First-principles data

According to LDA, SrPdFeAs2 [F222] (+1.6% strain applied along the [001] axis) has a density of states within about 0.4 eV of the Fermi energy of 0.624 states/eV per atom and a largest atomic spin magnetic moment of 2.075 Bohr magnetons.

At the vdW-DF2 level, Zr3NiLiCuAl3 [P-62c] (at 6 gigapascals) shows a density of states within about 0.4 eV of the Fermi energy of 0.656 states/eV per atom.

At the rev-vdW-DF2 level, Ge3Sb2Se2Te4 [R3m] shows a density of states within about 0.4 eV of the Fermi energy of 0.279 states/eV per atom.

At the WC level, Ti4ZnRh [P4/nmm] shows a density of states within about 0.4 eV of the Fermi energy of 0.759 states/eV per atom.

At the BLYP level, SnGe3Si10 [R3m] shows a density of states within about 0.4 eV of the Fermi energy of 0.082 states/eV per atom.

According to MS-PBEl, orthorhombic LaTiO3 [Pnma] has a density of states within about 0.4 eV of the Fermi energy of 0.472 states/eV per atom.

At the PBEsol level, Ti3V3MoNi [R-3] shows a density of states within about 0.4 eV of the Fermi energy of 1.228 states/eV per atom, an arithmetic mean of the Voigt and Reuss shear moduli of 33.84 GPa, an E_VRH of 95.28 GPa, an elastic stiffness c11 of 216.0 GPa, an elastic stiffness c12 of 151.7 GPa and an elastic stiffness c13 of 154.4 GPa.

According to vdW-DF-cx, TaW3S5Se3 [Cm] (+2% biaxial strain in the (100) plane) has a density of states within about 0.4 eV of the Fermi energy of 0.244 states/eV per atom.

At the WC level, Nb3Si5C8 [P3m1] shows a density of states within about 0.4 eV of the Fermi energy of 0.348 states/eV per atom.

At the r²SCAN level, TaWSe5 [C2/c] shows a density of states within about 0.4 eV of the Fermi energy of 0.581 states/eV per atom.

According to HSE06, ReSnTeS2Se [Cm] (under biaxial strain of +3% in the (010) plane, other dimensions fixed) has a density of states within about 0.4 eV of the Fermi energy of 0.274 states/eV per atom.

According to OFR2, W2Se [C2/m] (in the unit cell of Nb2Se) has a density of states within about 0.4 eV of the Fermi energy of 0.563 states/eV per atom.

According to HSE06, CaLa3Pt2Si2 [P1] has a density of states within about 0.4 eV of the Fermi energy of 0.569 states/eV per atom.

According to r2SCAN+D3(BJ), MoReS2Te2 [Cm] has a density of states within about 0.4 eV of the Fermi energy of 0.234 states/eV per atom.

At the OFR2 level, In7AlAs8 [Pmmm] (remark: doubtful: the cells may differ in a second way, such as a distortion that only some of them made, so their differences needn't come from the stated change) shows a density of states within about 0.4 eV of the Fermi energy of 0.443 states/eV per atom.

According to LDA, Ti2MnFe [P4/mmm] (P4/mmm-ordered, unlike-pair fraction 67%) has a density of states within about 0.4 eV of the Fermi energy of 0.799 states/eV per atom and a largest atomic spin magnetic moment of 0.000 Bohr magnetons.